Compound, Symmetry, System, Functional, Remark, Hole effective mass (harmonic mean over directions) [m_e]
monoclinic As₂SiMoO₈, #6, -, rev-vdW-DF2, doubtful, 2.467
LiCuZrS3, Cmcm, -, LDA, doubtful, 0.475
monoclinic Y₂GeSiO₇, #8, +0.5% biaxial strain in the (010) plane, r²SCAN, doubtful, 3.040
PbSi9, I-4, +1.8% shear strain between [110] and [001], WC, -, 0.217